Calculated properties

At the r2SCAN+rVV10 level, a freestanding (0001)-oriented film of wurtzite AlN (P63mc, 2 cation layers thick) (2×2 in-plane supercell, A = 33 Å², 3 OH⁻ added to the positive termination and an equal number of H⁺ to the negative one) (remark: not checked against measurements; it may have no barrier to the lower form; only metastable) shows a mean M–(μ_4-N) bond distance on the face with positive bound charge of 1.90 Å, a ⟨q_Bader⟩ of N_4c at the positive polar surface of -2.39 e, a mean bond length ⟨d⟩ between OH and its 1 cation neighbour on the face with positive bound charge of 1.76 Å, a mean q_Bader of OH bound to 1 cation (P+ surface) of -0.82 e, an average M–OH distance for OH bridging 2 metal centers on the P+ side of 1.90 Å and a mean Bader charge on OH bonded to 2 cations at the positive polar face of -0.87 e.